First-principles data

Crystal	Symmetry	System	Functional	Remark	Result
wurtzite ZnO	P63mc	Cu on Zn's site next to N on O's site, in its lowest form at each charge	DD-r2SCAN	not checked against measurements	relaxation volume in charge state 0 0.7 Å3; dE_f/dε for biaxial strain in the (001) plane, tension positive, q = 0 -8 meV/%; strain derivative of the defect formation energy for uniaxial stress along [100] (tensile strain positive), charge state 0, minimum over defect orientations -29 meV/%; strain derivative of the defect formation energy for uniaxial stress along [100] (tensile strain positive), charge state 0, maximum over defect orientations 11 meV/%
TiSi	Pnma	interstitial P (P_i), another low-energy site, P with 4 Ti and 2 Si neighbors, 1.85 Å from the nearest ideal Ti lattice position	r²SCAN	rough, from a coarse k-mesh	relaxation volume 17.8 Å3
A-type La2O3	-	complex formed by a Sr atom occupying a La lattice site and a Hf atom occupying a La lattice site (SrLa–HfLa), most favourable atomic arrangement for each defect charge	r²SCAN	depends on the cell's size; not checked against measurements	relaxation volume at charge -2, Fermi level at the top of the valence band 4.3 Å3; relaxation volume for q = -2, E_F at the CBM 3.7 Å3
β-Ga2O3	-	complex formed by a Si atom occupying a Ga lattice site and a Li atom occupying a Ga lattice site (SiGa–LiGa), most favourable atomic arrangement for each defect charge	r²SCAN	not checked against measurements	relaxation volume in charge state 0 -3.5 Å3